Calculated properties

monoclinic Na8As2S (space group C2/m, #12) was studied in DFT-r2SCAN, where its electron DOS effective mass equals 0.14 mₑ, its 300 K effective density of conduction-band states N_C equals 1.4e+18 cm^-3, its energy separation to the next conduction band equals 1.88 eV, its m_h equals 0.88 mₑ, its m*_DOS,h equals 1.9 mₑ and its valence band effective density of states N_v at 300 K equals 6.5e+19 cm^-3.

stannite Cu2MgSnSe4 was studied in DFT-r2SCAN, where its electron DOS effective mass equals 0.070 mₑ, its 300 K effective density of conduction-band states N_C equals 4.6e+17 cm^-3, its energy separation to the next conduction band equals 1.70 eV, its m_h equals 0.77 mₑ, its m*_DOS,h equals 1.8 mₑ and its valence band effective density of states N_v at 300 K equals 6e+19 cm^-3.

C10H4Br4N2 (space group Cc) was studied in r2SCAN+rVV10, where its electron DOS effective mass equals 4.8 mₑ, its 300 K effective density of conduction-band states N_C equals 2.6e+20 cm^-3, its energy separation to the next conduction band equals 0.06 eV, its m_h equals 11 mₑ, its m*_DOS,h equals 10 mₑ and its valence band effective density of states N_v at 300 K equals 8.1e+20 cm^-3.

triclinic C14H14CdCl2N2O4 (space group P-1, #2) was studied in r2SCAN+rVV10, where its electron DOS effective mass equals 3.7 mₑ, its 300 K effective density of conduction-band states N_C equals 1.8e+20 cm^-3, its energy separation to the next conduction band equals 0.09 eV, its m_h equals 3.1 mₑ, its m*_DOS,h equals 4.3 mₑ and its valence band effective density of states N_v at 300 K equals 2.2e+20 cm^-3.

Within DFT-r2SCAN, orthorhombic CaTi2SnO6 (space group Amm2, #38) is found to have an electron DOS effective mass of 2.6 mₑ, a 300 K effective density of conduction-band states N_C of 1.1e+20 cm^-3, an energy separation to the next conduction band of 1.03 eV, a m_h of 1.3 mₑ, a m*_DOS,h of 2.2 mₑ and a valence band effective density of states N_v at 300 K of 8.3e+19 cm^-3.

triclinic K2AuSbCl6 (space group P1, #1) was studied in r2SCAN+rVV10, where its electron DOS effective mass equals 1.6 mₑ, its 300 K effective density of conduction-band states N_C equals 5e+19 cm^-3, its energy separation to the next conduction band equals 0.56 eV, its m_h equals 2.0 mₑ, its m*_DOS,h equals 4.4 mₑ and its valence band effective density of states N_v at 300 K equals 2.3e+20 cm^-3.

Within r2SCAN+rVV10, CuNpCl5 (space group C2/c) is found to have an electron DOS effective mass of 6.5 mₑ, a 300 K effective density of conduction-band states N_C of 4.1e+20 cm^-3, a gap to the next-higher conduction band in the same spin channel of 0.00 eV, a separation between E_c↑ and E_c↓ of 0.81 eV, a m_h of 7.4 mₑ and a m*_DOS,h of 5.6 mₑ.

hexagonal Rb2PuSi3O9 (space group P63/m, #176) was studied in DFT-r2SCAN, where its electron DOS effective mass equals 12 mₑ, its 300 K effective density of conduction-band states N_C equals 1e+21 cm^-3, its gap to the next-higher conduction band in the same spin channel equals 0.00 eV, its separation between E_c↑ and E_c↓ equals 0.96 eV, its m_h equals 9.4 mₑ and its m*_DOS,h equals 11 mₑ.